Computed values

Ag3 Ga2 Zn1 in No. 59 was studied in r²SCAN, where its first-neighbor distance r(Ag–Ga) equals 2.76 angstrom and its first-neighbor distance r(Ag–Zn) equals 2.77 angstrom.